Computed values

formula	space group	theory	result
T′-phase CuLa2O4	-	DFT-r2SCAN	hole effective mass mh* in the (001) plane 0.35 m_e
C13H19N3O2	P21, No. 4	r2SCAN+rVV10	hole effective mass along [010] 13 m_e; effective hole mass parallel to a 16 m_e